Computed values

Compound & System & Functional & Remark & Result \\
\hline
the reaction AlH(CH3)2* → Al(CH3)2* + H* on Al/Ni-terminated NiAl(110) precovered with 2.4 dmap per nm² & 1.64 nm² cell, dmap: 1-dimethylamino-2-propoxide & RPBE//rev-vdW-DF2 & the layer rearranges into a higher form than its reference, and a lower one may exist; an adsorbed state may be short-lived; the layer has a lower arrangement that the search missed; only an estimate, as no saddle converged & activation barrier from the adsorbed reactant 0.05 eV \\
reaction H2* → 2 H* on Si-terminated C54-TiSi2(111) precovered with 17.6 H per nm² & 1.36 nm² cell & rev-vdW-DF2 & this method missed its lab check on clean surfaces' barriers; the surface itself rearranges; the layer has a lower arrangement that the search missed; the barrier may be too high, as the path starts above the reactants' lowest state; the layer rearranges into a higher form than its reference, and a lower one may exist; the search may have missed a lower arrangement of the layer; may include a further rebuilding of the surface; DFT didn't follow the whole path & activation barrier from the adsorbed reactant 0.56 eV; reverse activation barrier from the separately adsorbed products 0.98 eV \\
H2O(ads) → OH(ads) + H(ads) on MeCp-covered Ru(0001) (1.9 MeCp/nm²) & 1.59 nm² cell & rev-vdW-DF2 & this method missed its lab check on clean surfaces' barriers & activation barrier from the adsorbed reactant 0.65 eV; reverse activation barrier from the separately adsorbed products 1.32 eV \\
reaction Al(CH3)* → Al* + CH3* on Al/Cu-terminated θ-CuAl2(101) & - & r²SCAN+rVV10//rev-vdW-DF2 & the same calculation in rev-vdW-DF2 missed its lab check & activation barrier from the adsorbed reactant 0.90 eV \\
elementary step BH2N(C(CH3)(NCH3))(CH3)* → BHN(C(CH3)(NCH3))(CH3)* + H* on the (111) surface of rhodium & - & rev-vdW-DF2 & this method missed its lab check; a lower, chelated state may have been missed & activation barrier from the adsorbed reactant 0.03 eV \\
H elimination from AlH3(N(CH3)3)* on Mo(110) precovered by 14.3 Al/nm², yielding AlH2(N(CH3)3)* + H* & 1.12 nm² cell & optB88-vdW//rev-vdW-DF2 & the same calculation in rev-vdW-DF2 missed its lab check on clean surfaces' barriers & activation barrier from the adsorbed reactant 0.31 eV; energy of the transition state relative to the gas-phase reactant -1.33 eV; energy of the transition state less that on the clean surface, both relative to the gas 2.00 eV \\
AlH2Cl(ads) → AlH2(ads) + Cl(ads) on Al-terminated D023-ZrAl3(110) & - & rev-vdW-DF2 & this method missed its lab check & activation barrier from the adsorbed reactant 0.31 eV; energy of the transition state relative to the gas-phase reactant -1.84 eV \\
elementary step C2H6* → C2H5* + H* on the Al/Cu-terminated η2-CuAl(001) surface, with cell axes ordered b < c < a & - & RPBE//rev-vdW-DF2 & the reactant is unbound in this method, so this means little & activation barrier from the adsorbed reactant 1.57 eV \\
dissociation of adsorbed IrF6 into adsorbed IrF5 and F on H-precovered Ir(211) (5.5 H atoms per nm²) & 1.09 nm² cell & rev-vdW-DF2 & this method missed its lab check on clean surfaces' barriers & activation barrier from the adsorbed reactant 0.24 eV; energy of the transition state relative to the gas-phase reactant -1.82 eV \\
surface reaction SiH2I2(ads) → SiH2I(ads) + I(ads) on Ni/Si-terminated NiSi(111) initially covered with 6.9 Cl adatoms per nm² & 1.16 nm² cell & rev-vdW-DF2 & this method missed its lab check on clean surfaces' barriers; it may split as it lands; the barrier may be too low, as DFT didn't follow the whole path & activation barrier from the adsorbed reactant 1.28 eV \\
reaction AlCpCl2* → AlCl2* + (Cp)* on Al-terminated Ni2Al3(10-11) & - & RPBE//rev-vdW-DF2 & - & activation barrier from the adsorbed reactant 0.54 eV; energy of the transition state relative to the gas-phase reactant -0.92 eV \\
the reaction Si2Cl6* → 2 SiCl3* on Si-terminated CoSi2(111) precovered with 2.7 Me-amd per nm² & 1.49 nm² cell, Me-amd: N,N'-dimethylacetamidinate & RPBE//rev-vdW-DF2 & the layer has a lower arrangement that the search missed; the barrier may be too low, as DFT didn't follow the whole path; the reactant is unbound in this method, so this means little & activation barrier from the adsorbed reactant 0.96 eV \\
step SiH3CH3* → SiH2CH3* + H* on EtCp-precovered CoSi(100) (Co/Si termination, 1.9 EtCp nm⁻²) & 1.56 nm² cell & optB88-vdW//rev-vdW-DF2 & the same calculation in rev-vdW-DF2 missed its lab check on clean surfaces' barriers; it may split as it lands & activation barrier from the adsorbed reactant 0.20 eV \\
Mo(NH3)(PF3)3* decomposition to Mo(NH2)(PF3)3* + H* over Mo/N-terminated β-Mo2N(001) & - & optB88-vdW//rev-vdW-DF2 & the same calculation in rev-vdW-DF2 missed its lab check; only an estimate, as no saddle converged & activation barrier from the adsorbed reactant 0.56 eV \\
reaction Hf(HCl)Cp2(NH)Cl* → HfCp2(NH)Cl* + HCl* on Hf/N-terminated HfN(100) & - & rev-vdW-DF2 & this method missed its lab check; an adsorbate's ring lies on the surface, and has nearly left its metal; the barrier may be far too high, as the path may not begin at the reactant's lowest pose; a reactant or product has no intact minimum & activation barrier from the adsorbed reactant 1.71 eV \\
surface reaction Rh(CH2CHCH2)(CO)2* → Rh(CH2CCH2)(CO)2* + H* over MnP-structured RhSi(011), Si-terminated, axes b < a < c, with a preadsorbed Rh density of 20.2 per nm² & 1.58 nm² cell & RPBE//rev-vdW-DF2 & an adsorbed state may be short-lived; it may split as it lands; the surface itself rearranges & activation barrier from the adsorbed reactant 0.87 eV \\
reaction AlI3* → AlI2* + I* on Al-terminated γ-TiAl(110) precovered with 17.5 F per nm² & 1.37 nm² cell & rev-vdW-DF2 & this method missed its lab check on clean surfaces' barriers; the surface itself rearranges; the layer rearranges into a higher form than its reference, and a lower one may exist; it may split as it lands; the layer has a lower arrangement that the search missed; the layer rearranges into a lower form than its reference; the search may have missed a lower arrangement of the layer; may include a further rebuilding of the surface; the path may rise further; only an estimate, as no saddle converged & activation barrier from the adsorbed reactant 0.38 eV \\
splitting of surface-bound HCl into adsorbed chlorine and hydrogen atoms on Si/Ti-terminated Ti5Si3(0001) & - & optB88-vdW//rev-vdW-DF2 & the same calculation in rev-vdW-DF2 missed its lab check; the program warned about an electronic state; the saddle is mainly another motion than the bond's breaking & activation barrier from the adsorbed reactant 0.01 eV; energy of the transition state relative to the gas-phase reactant -0.48 eV \\
the reaction Al(N(CH3)3)* → Al* + N(CH3)3* on Pt(111) & - & RPBE//rev-vdW-DF2 & - & activation barrier from the adsorbed reactant 1.52 eV \\
reaction Ru(chd)(CO)3* → Ru(chd)(CO)2* + CO* on Al-terminated RuAl(100) precovered with 14.9 Al per nm² & 1.61 nm² cell, chd: 1,3-cyclohexadiene & rev-vdW-DF2 & this method missed its lab check on clean surfaces' barriers; the surface itself rearranges; the saddle has no imaginary mode on a rigid slab; the layer is metastable & activation barrier from the adsorbed reactant 0.06 eV \\
ring opening of adsorbed cyclo[C(CF3)CHC(CF3)OSiO] to SiOC(CF3)(CHC(CF3)(O))* on Cu(111) & - & r²SCAN+rVV10//rev-vdW-DF2 & the same calculation in rev-vdW-DF2 missed its lab check; only an estimate, as no saddle converged & activation barrier from the adsorbed reactant 0.80 eV \\
SiH2I2* → SiHI2* + H* on Si-terminated NiSi2(111) with 15.6 Si/nm² preadsorbed & 1.15 nm² cell & optB88-vdW//rev-vdW-DF2 & the same calculation in rev-vdW-DF2 missed its lab check on clean surfaces' barriers; a lower path, on which other bonds change too, may exist; only an estimate, as no saddle converged & activation barrier from the adsorbed reactant 0.56 eV; energy of the transition state relative to the gas-phase reactant -0.02 eV \\